PBEsol on HSE06 geometries predicts that an Al–Al defect pair (Al_Sn–Al_Sn) in rutile SnO2 (charge -1, spin 1/2, about Cs symmetry, nucleus: Sn with 6 O at 2.06 to 2.09 Å, 4.67 Å from the atom with the most spin) (remark: the isotropic part lacks core polarization) has an isotropic ¹¹⁹Sn hyperfine coupling a of 35.5 MHz and an axial ¹¹⁹Sn hyperfine coupling b (A∥ = a + 2b) of 0.56 MHz.